Computed values

With r²SCAN, we obtain for Rh$_{2}$PdSn$_{2}$ (space group P4/mbm) a plasma frequency of 4.27 eV, a rms Fermi velocity of 5.68 ×10⁵ m/s, a resistivity times mean free path of 16.3 ×10⁻¹⁶ Ω m², a lowest plasma frequency of 3.87 eV, a highest plasma frequency of 4.96 eV and a resistivity times mean free path along best axis of 12.2 ×10⁻¹⁶ Ω m².
Calculations on PdPt$_{3}$In$_{2}$Te$_{6}$ (space group P$\bar{3}$m1) with r²SCAN+rVV10 yield a plasma frequency of 3.35 eV, a rms Fermi velocity of 5.49 ×10⁵ m/s, a resistivity times mean free path of 26.6 ×10⁻¹⁶ Ω m², a lowest plasma frequency of 2.61 eV, a highest plasma frequency of 3.67 eV and a resistivity times mean free path along best axis of 22.7 ×10⁻¹⁶ Ω m².